DFT results

- rhombohedral La₃ScIr₈ in #160, 193Ir Mössbauer spectrum: r2SCAN ⟨δ⟩ relative to Ir metal 1.06 mm/s
- monoclinic Rb₂BaUSe₄ in #10: r2SCAN+rVV10 effective hole mass parallel to b 0.79 m_e, valence-band hole effective mass at an angle of 8° to the reciprocal axis a* 15 m_e
- orthorhombic La₃Ag₂Au in #65: r2SCAN bare Drude plasma energy 4.58 eV, minimum principal-axis bare plasma energy ħω_p,min 4.29 eV, energy of the lowest-lying plasmon 11.20 eV, plasmonic figure of merit −ε′/ε″ at 633 nm 0.22, absorptance averaged over the solar spectrum in the opaque limit 40 %, fraction of daylight transmitted by a 10-nm-thick film 33 %
- monoclinic Na₂PbUS₄ in #10: r2SCAN NN U–S separation 2.67 angstrom, NN Na–S separation 2.88 angstrom, NN Pb–S separation 2.93 angstrom
- LaHf2N3 in P-3m1: r2SCAN occupation n_2p per N atom 4.1, DOS-weighted average of E − EF over occupied N 2p states -4.67 eV
- tetragonal Y₂Pt₄AgGa₃ in #115: r2SCAN energy width ΔE of the hyperbolic window 0.00 eV, average interband ε₂ between 800 and 2500 nm 41
- KCdZnBr5 in C2/c: r2SCAN+rVV10 hole effective mass along the c axis 1.6 m_e, effective hole mass parallel to b 5.7 m_e, hole effective mass perpendicular to the bc plane 8.8 m_e
- monoclinic CaY₅As₆ in #12: r2SCAN+rVV10 ρλ along the worst axis 37.6 ×10⁻¹⁶ Ω m²
- Ag₂MgInF₇ weberite: r2SCAN EFG tensor eigenvalue Vzz for Mg -1.35 ×10²¹ V/m², electric field gradient asymmetry η at the magnesium nucleus 0.18, magnitude of e²qQ/h at the Mg site 6.50 MHz, highest pure quadrupole resonance frequency of magnesium 1.94 MHz, EFG tensor eigenvalue Vzz for In 5.37 ×10²¹ V/m², electric field gradient asymmetry η at the indium nucleus 0.48
- hexagonal Sr₂Mg₆In₃ in #189: r2SCAN interband ε2 at 3 eV 9.6, interband ε2 at 5 eV 2.3
- Mn12O5F19 in P1: r2SCAN+U occupation n_3d per Mn atom 5.0, DOS-weighted average of E − EF over occupied Mn 3d states -3.39 eV, occupation n_2p per O atom 5.1, DOS-weighted average of E − EF over occupied O 2p states -3.64 eV, occupation n_2p per F atom 5.7, DOS-weighted average of E − EF over occupied F 2p states -5.51 eV
- Na2HfReO6 in I4/m: r2SCAN magnetization 0.032 T, degree of spin polarisation at the Fermi energy 14 %
- Sr2AgNpO6 in C2/m: r2SCAN occupation n_2p per O atom 4.8, occupied O 2p band center relative to the valence band maximum -3.06 eV
- Sr5Mg4Ga4 in I4/m: r2SCAN compression modulus 32 GPa
- monoclinic Ta₂RhPt₆ in #12: r2SCAN density of states at the Fermi energy including spin-orbit interaction 0.50 per eV per atom, cohesive energy with SOC 6.33 eV per atom
- tetragonal BaPdZnGa₂ in #119: r2SCAN bare Drude plasma energy 4.49 eV, minimum principal-axis bare plasma energy ħω_p,min 4.33 eV, energy of the lowest-lying plasmon 11.39 eV, plasmonic figure of merit −ε′/ε″ at 633 nm 0.54, absorptance averaged over the solar spectrum in the opaque limit 39 %, fraction of daylight transmitted by a 10-nm-thick film 32 %
- Sr3Ti2MoO9 in C2/m: r2SCAN+U band-gap shift per unit pressure -11.6 meV/GPa, calculated band gap volume deformation potential 2.15 eV, calculated slope of the minimum direct gap vs. ln(V/V0) 1.80 eV, logarithmic derivative of the magnetic moment with respect to volume 0.43, bulk modulus 185 GPa
- trigonal LiZr₃Se₆ in #164: r2SCAN+rVV10 Drude plasma frequency 2.50 eV, RMS Fermi velocity 4.47 ×10⁵ m/s, interconnect figure of merit ρλ 36.0 ×10⁻¹⁶ Ω m², smallest intraband plasma frequency 0.40 eV, maximum plasma energy ħω_p 3.05 eV, ρλ along the most favorable axis 24.2 ×10⁻¹⁶ Ω m²
- tetragonal ScMgAg₂ in #123: r2SCAN magnitude of e²qQ/h at the Mg site 2.44 MHz, highest pure quadrupole resonance frequency of magnesium 0.733 MHz, EFG tensor eigenvalue Vzz for Ag -0.45 ×10²¹ V/m², electric field gradient asymmetry η at the silver nucleus 0.00
- rhombohedral Na₂LiAsBr₆ in #146: r2SCAN+rVV10 EFG tensor eigenvalue Vzz for Li 0.018 ×10²¹ V/m², electric field gradient asymmetry η at the lithium nucleus 0.00, magnitude of e²qQ/h at the Li site 0.017 MHz, highest pure quadrupole resonance frequency of lithium 0.009 MHz, EFG tensor eigenvalue Vzz for As -0.28 ×10²¹ V/m², electric field gradient asymmetry η at the arsenic nucleus 0.00
- tetragonal Ca₄MgF₁₀ in #87: r2SCAN shifted to the HSE06 gap direct optical absorption onset E_onset at 1 μm⁻¹ 9.49 eV, calculated absorption onset energy minus bandgap 0.35 eV, direct optical absorption onset E_onset at 10 μm⁻¹ 9.93 eV, α_direct at λ = 589 nm 0.00 per μm, theoretical maximum power conversion efficiency of a 0.5 μm thick solar cell from direct absorption 0.0 %
- tetragonal Mg₆CuIn in #139: r2SCAN lightness in the CIE L*a*b* color space 95, a* value 0.00, CIELAB yellow-blue coordinate b* 1, chroma C* 1
- rhombohedral PrAlO₃: r2SCAN C11 373 GPa, C12 138 GPa, C13 99.2 GPa, C33 432 GPa, C44 129 GPa, C14 38.3 GPa
- (NH4)2NaInF6 in Fm-3m: r2SCAN band-gap shift per unit pressure 90.1 meV/GPa, calculated band gap volume deformation potential -4.57 eV, calculated slope of the minimum direct gap vs. ln(V/V0) -4.80 eV, bulk modulus 50.8 GPa